Computed values

9R Li / DFT (PBEsol) / density of states within about 0.4 eV of the Fermi level: 0.472 states/eV per atom
SrTaO₃ in R3̄m / PW91 / density of states within about 0.4 eV of the Fermi level: 0.225 states/eV per atom
Sr₂RuHfO₆ in I4/m / DFT-LDA (remark: doubtful: the average over energy may be far from the value at the Fermi level itself, and can even change the other way) / density of states within about 0.4 eV of the Fermi level: 0.349 states/eV per atom / spin polarisation near the Fermi level: -39.90 %
C49 ZrSi₂ / DFT (r2SCAN) / density of states within about 0.4 eV of the Fermi level: 0.239 states/eV per atom
Li2AgIn in F-43m / r2SCAN+rVV10 / density of states within about 0.4 eV of the Fermi level: 0.323 states/eV per atom
Hf₂IrPtSi₂ in Pmc2₁ / revTPSS / density of states within about 0.4 eV of the Fermi level: 0.465 states/eV per atom
LaIrCd in P6̄2m / DFT (PBEsol) / density of states within about 0.4 eV of the Fermi level: 0.525 states/eV per atom
ZrTa4C5 in C2/m / r2SCAN+SOC / density of states within about 0.4 eV of the Fermi level: 0.277 states/eV per atom
RuCuAl₄ in I422 / DFT (r2SCAN) / density of states within about 0.4 eV of the Fermi level: 0.452 states/eV per atom
CoPtAl₂ in P4/mmm / DFT (PBE) / density of states within about 0.4 eV of the Fermi level: 0.397 states/eV per atom / spin polarisation near the Fermi level: 8.29 % / largest spin moment on one atom: 0.781 μB
WN in P6₃mc, (101̄0) surface plane, 10.1 Å thick layer / rev-vdW-DF2 / density of states within about 0.4 eV of the Fermi level: 0.610 states/eV per atom
Sr₂CuAsO₆ in Fm3̄m / DFT (r2SCAN) / density of states within about 0.4 eV of the Fermi level: 0.466 states/eV per atom